Simulation summary

According to r2SCAN meta-GGA, Pt₂Si in I4/mmm, tetragonal (tensile loading in the [001] direction, uniaxial stress state) (remark: past the first instability in r2SCAN) has a true tensile stress at 47.5% strain of 34.3 GPa.
According to RPBE, TaAl₃ in I4/mmm, tetragonal (D0₂₂, ideal tension in [100], relaxed transverse and shear stresses) has a true tensile stress at 1% strain of 2.00 GPa, a true tensile stress at 2.5% strain of 4.91 GPa, a true tensile stress at 5% strain of 9.48 GPa, a true tensile stress at 7.5% strain of 13.5 GPa, a true tensile stress at 10% strain of 16.8 GPa and a true tensile stress at 12.5% strain of 19.1 GPa.
According to RPBE, InAs in F4̄3m, cubic (uniaxial strain ⊥ (111), zero transverse strain) has a true tensile stress at 15% strain of 7.12 GPa, a true tensile stress at 15.8% strain of 7.02 GPa, a true tensile stress at 16.5% strain of 6.88 GPa and a true tensile stress at 18% strain of 6.46 GPa.
According to RPBE, HfC in Fm3̄m, cubic (tensile loading in the [110] direction, uniaxial stress state) (remark: past the first instability in r2SCAN) has a true tensile stress at 32.5% strain of 52.2 GPa and a true tensile stress at 35% strain of 51.0 GPa.
At the DFT (PBEsol) level, an ordered alloy formed by replacing 1 out of every 16 Mo atoms with Mg in Mo in Im3̄m, cubic (neutral Mo₁₅Mg supercell, space group Pm-3m, uniaxial tension along [100], transverse stresses relaxed) shows a true tensile stress at 15% strain of 25.0 GPa.
According to RPBE, Pd in Fm3̄m, cubic (tensile loading in the [100] direction, uniaxial stress state) (remark: past the first instability in r2SCAN) has a true tensile stress at 7.5% strain of 5.33 GPa, a true tensile stress at 10% strain of 7.61 GPa, a true tensile stress at 12.5% strain of 10.1 GPa, a true tensile stress at 15% strain of 12.5 GPa, a true tensile stress at 17.5% strain of 14.7 GPa and a true tensile stress at 20% strain of 16.4 GPa.
According to RPBE, BeTe in F4̄3m, cubic (tensile loading in the [100] direction, uniaxial stress state) (remark: past the first instability in r2SCAN) has a true tensile stress at 45% strain of 22.4 GPa, a true tensile stress at 47.5% strain of 22.3 GPa, a true tensile stress at 50% strain of 22.0 GPa and a true tensile stress at 52.5% strain of 21.5 GPa.
According to r2SCAN meta-GGA, TiAl in P4/mmm, tetragonal (L1₀, uniaxial strain perpendicular to (110), in-plane lattice clamped) (remark: past the first instability in r2SCAN) has a true tensile stress at 12% strain of 16.2 GPa, a true tensile stress at 15% strain of 18.2 GPa, a true tensile stress at 18% strain of 19.5 GPa, a true tensile stress at 21% strain of 20.4 GPa, a true tensile stress at 24% strain of 20.8 GPa and a true tensile stress at 27% strain of 20.9 GPa.